Calculated properties

compound  case  functional  remark  result
aluminum nitride  Be substitutional on Al complexed with a Ge substitutional on Al, charge -1, spin 1/2, about Cs symmetry, nucleus: Ge with 4 N at 1.95 to 2.00 Å, part of the defect and with the most spin  r2SCAN on HSE06 geometries  this charge is never the stable one; the sign means little, as η is near 1  nuclear quadrupole coupling constant CQ of ⁷³Ge -17.1 MHz
the reaction HCl* → Cl* + H* on Al-terminated RuAl(100) precovered with 5.6 Cl per nm²  1.07 nm² cell  harmonic transition-state theory on rev-vdW-DF2  this method missed its lab check on clean surfaces' barriers; the search may have missed a lower arrangement of the layer  log10 of the site-normalized backward rate constant in s⁻¹ at unit coverages, 300 °C 0.9
gallium arsenide  Si substitutional on As complexed with a vacancy on the As sublattice, charge -1, spin 1/2, about C1 symmetry, nucleus: As with 4 Ga at 2.44 to 2.48 Å, 2.48 Å from the atom with the most spin  DD-PBE0 on HSE06 geometries  this charge is never the stable one  eQV_zz/h at the ⁷⁵As nucleus 29.9 MHz; Voronoi spin population of the atom 0.060 electrons
2×1 reconstructed (001) surface of 3C-SiC covered with H  reaction SiHCl(g) + H* → SiH2Cl* (insertion in a surface bond) at a surface Si atom, periodic surface cell, 1.52 nm²  transition-state theory on r2SCAN+rVV10  not checked against measurements  log10(rate/s⁻¹) per free site from the gas at 1 Torr, 1100 °C 3.8; log10(rate/s⁻¹) per free site from the gas at 1 Torr, 1350 °C 3.6; log10(rate/s⁻¹) per free site from the gas at 1 Torr, 1600 °C 3.4; log₁₀ of the first-order rate constant for reaction from the adsorbed state, in s⁻¹, at 1100 °C 12.3; log₁₀ of the first-order rate constant for reaction from the adsorbed state, in s⁻¹, at 1350 °C 12.4; log₁₀ of the first-order rate constant for reaction from the adsorbed state, in s⁻¹, at 1600 °C 12.4